Simulation summary

A neutral Al vacancy in La6Al2O (space group Fm-3m) (36-atom cell, from the pure elements) was studied in hybrid DFT (HSE06) (remark: doubtful: it includes the strain energy of another functional's geometry), where its formation energy equals 2.77 eV.

The neutral bismuth vacancy ($\mathrm{V_{Bi}}$) (site 1 of 4) in Bi$_{4}$Sb$_{2}$Se$_{3}$Te$_{6}$ (space group P3m1, no. 156) (45-atom cell, from the pure elements) was studied in DFT (LDA) (remark: doubtful: it includes the strain energy of another functional's geometry), where its formation energy equals 2.97 eV.

The neutral tellurium vacancy ($\mathrm{V_{Te}}$) in Mn$_{3}$Si$_{2}$Te$_{6}$ (space group P-31c, no. 163) (44-atom cell, from the pure elements) was studied in DFT (PBEsol) (remark: not the ground state), where its formation energy equals 1.43 eV.

The neutral aluminum vacancy ($\mathrm{V_{Al}}$) (site 1 of 5) in ordered Ga$_{0.125}$Al$_{0.875}$N (space group Amm2, no. 38) (48-atom cell, from the pure elements) was studied in PET-OMat-S (machine-learned potential), where its formation energy equals 7.51 eV.

A neutral aluminum-on-phosphorus antisite ($\mathrm{Al_{P}}$) (site 2 of 3) in Al$_{7}$P$_{6}$As (space group Imm2, no. 44) (28-atom cell, from the pure elements) was studied in DFT (r2SCAN), where its formation energy equals 4.65 eV.

Within DFT (PBEsol), a neutral Ga-on-Sb antisite (next to 1 Al and 3 Ga) in Ga4Al2P3Sb3 (space group Pm) (24-atom cell, from the pure elements) (remark: doubtful) is found to have a formation energy of 0.72 eV.

Within DFT (r2SCAN), the neutral magnesium vacancy ($\mathrm{V_{Mg}}$) in InAuMg$_{2}$ (space group P4/mmm, no. 123) (32-atom cell, from the pure elements) is found to have a formation energy of 1.09 eV.

Within r2SCAN+SOC, a neutral carbon self-interstitial ($\mathrm{C_{i}}$) in Mo$_{2}$W$_{3}$NbC$_{3}$ (space group P3m1, no. 156) (36-atom cell, from the pure elements) (remark: doubtful: it includes the strain energy of another functional's geometry) is found to have a formation energy of 0.82 eV.

The neutral europium vacancy ($\mathrm{V_{Eu}}$) in pyrochlore Sn$_{2}$Eu$_{2}$O$_{7}$ (44-atom cell, from the pure elements) was studied in DFT (PBEsol), where its formation energy equals 11.00 eV.

Within vdW-DF-cx, a neutral platinum-on-tin antisite ($\mathrm{Pt_{Sn}}$) (next to 4 S and 2 Se) in PtSnS$_{3}$Se (space group C2/m, no. 12) (48-atom cell, from the pure elements) (remark: doubtful: it includes the strain energy of another functional's geometry) is found to have a formation energy of 0.11 eV.

The neutral ruthenium vacancy ($\mathrm{V_{Ru}}$) in RuTiBa$_{2}$O$_{6}$ (space group P4/mmm, no. 123) (40-atom cell, from the pure elements) was studied in MACE-MPA-0 (machine-learned potential), where its formation energy equals 1.84 eV.

A neutral platinum-on-aluminum antisite ($\mathrm{Pt_{Al}}$) in Al$_{3}$Cu$_{2}$PtZr$_{3}$ (space group P31m, no. 157) (27-atom cell, from the pure elements) was studied in hybrid DFT (HSE06) (remark: doubtful: it includes the strain energy of another functional's geometry), where its formation energy equals 0.11 eV.

Within DFT (PBEsol), the neutral tin vacancy ($\mathrm{V_{Sn}}$) (site 2 of 2) in Sn$_{3}$GaIn$_{12}$ (space group P4/mmm, no. 123) (32-atom cell, from the pure elements) is found to have a formation energy of 0.38 eV.

The neutral gold vacancy ($\mathrm{V_{Au}}$) in CuAuBa$_{2}$ (space group Amm2, no. 38) (24-atom cell, from the pure elements) was studied in rev-vdW-DF2 (remark: doubtful: it includes the strain energy of another functional's geometry), where its formation energy equals 1.75 eV.

Within r2SCAN+SOC, a neutral arsenic self-interstitial ($\mathrm{As_{i}}$) in Sc$_{3}$CAs (space group Cmcm, no. 63) (30-atom cell, from the pure elements) is found to have a formation energy of 1.44 eV.

Within DFT (LDA), a neutral Te-on-S antisite (next to 3 Bi and 3 Sb) in Bi3SbS3Te3 (space group Cm) (30-atom cell, from the pure elements) (remark: doubtful: it includes the strain energy of another functional's geometry) is found to have a formation energy of 0.65 eV.

A neutral interstitial boron atom ($\mathrm{B_{i}}$) in Sn$_{3}$Hf$_{5}$ (space group P6$_{3}$/mcm, no. 193) (32-atom cell, Hf-rich) was studied in PET-OMat-S (machine-learned potential), where its formation energy equals -2.04 eV.

The neutral phosphorus vacancy ($\mathrm{V_{P}}$) (site 1 of 3) in Y$_{6}$P$_{5}$As (space group C2/m, no. 12) (36-atom cell, from the pure elements) was studied in SCAN+rVV10 (remark: doubtful: it includes the strain energy of another functional's geometry), where its formation energy equals 3.64 eV.

A neutral Hf vacancy in HfAuAg (space group P4/nmm) (24-atom cell, from the pure elements) was studied in DFT (PBEsol), where its formation energy equals 3.21 eV.

The neutral magnesium vacancy ($\mathrm{V_{Mg}}$) in SnPtMg (space group F-43m, no. 216) (24-atom cell, from the pure elements) was studied in mBEEF (remark: doubtful: it includes the strain energy of another functional's geometry), where its formation energy equals 2.53 eV.

Within hybrid DFT (HSE06), the neutral tantalum vacancy ($\mathrm{V_{Ta}}$) in RuTaSi (space group Pnma, no. 62) (24-atom cell, from the pure elements) (remark: doubtful: it includes the strain energy of another functional's geometry) is found to have a formation energy of 3.93 eV.

The neutral ruthenium vacancy ($\mathrm{V_{Ru}}$) in RhRuNbSc (space group F-43m, no. 216) (32-atom cell, from the pure elements) was studied in DFT (r2SCAN), where its formation energy equals 1.62 eV.

Within PET-OMat-S (machine-learned potential), the neutral niobium vacancy ($\mathrm{V_{Nb}}$) in Co$_{4}$MoNb (space group P-6m2, no. 187) (36-atom cell, from the pure elements) is found to have a formation energy of 3.15 eV.

Within r2SCAN+rVV10, a neutral copper-on-cobalt antisite ($\mathrm{Cu_{Co}}$) in Cu$_{4}$Ni$_{3}$Co (space group P4mm, no. 99) (32-atom cell, from the pure elements) (remark: doubtful: it includes the strain energy of another functional's geometry) is found to have a formation energy of -0.01 eV.

The neutral indium vacancy ($\mathrm{V_{In}}$) (site 4 of 4) in AlGa$_{2}$In$_{4}$P$_{7}$ (space group R3m, no. 160) (42-atom cell, from the pure elements) was studied in AM05 (remark: doubtful: it includes the strain energy of another functional's geometry), where its formation energy equals 3.86 eV.

Within PET-OMAD-S (machine-learned potential), a neutral C interstitial in Sr6IrRh (space group Amm2) (24-atom cell, from the pure elements) is found to have a formation energy of 0.91 eV.

The neutral antimony vacancy ($\mathrm{V_{Sb}}$) (site 1 of 2) in ordered GaAs$_{0.625}$Sb$_{0.375}$ (space group Pmm2, no. 25) (32-atom cell, from the pure elements) was studied in DFT (r2SCAN), where its formation energy equals 3.01 eV.

A neutral magnesium-on-iridium antisite ($\mathrm{Mg_{Ir}}$) in Ir$_{4}$ZrMg$_{3}$ (space group P4/mmm, no. 123) (32-atom cell, from the pure elements) was studied in MACE-MPA-0 (machine-learned potential), where its formation energy equals 0.82 eV.

The neutral selenium vacancy ($\mathrm{V_{Se}}$) (site 3 of 5) in ordered Sn$_{0.75}$Ge$_{0.25}$S$_{0.75}$Se$_{1.25}$ (space group P3m1, no. 156) (48-atom cell, from the pure elements) was studied in TM (remark: doubtful: it includes the strain energy of another functional's geometry), where its formation energy equals 1.57 eV.

Within MS1, a neutral interstitial oxygen atom ($\mathrm{O_{i}}$) in ordered GeS$_{0.25}$Se$_{0.25}$Te$_{0.5}$ (space group R3m, no. 160) (32-atom cell, from the pure elements) (remark: doubtful: it includes the strain energy of another functional's geometry) is found to have a formation energy of -0.52 eV.

Within MACE-MPA-0 (machine-learned potential), the neutral oxygen vacancy ($\mathrm{V_{O}}$) (next to 1 U) in a sheet of UB$_{2}$O$_{6}$ (27-atom cell, from the pure elements) is found to have a formation energy of 3.33 eV.

The neutral arsenic vacancy ($\mathrm{V_{As}}$) (site 3 of 4) in As$_{8}$Te$_{3}$ (space group C2/m, no. 12) (33-atom cell, Te-rich) was studied in HSE06+D3(BJ) (remark: doubtful: it includes the strain energy of another functional's geometry), where its formation energy equals 0.81 eV.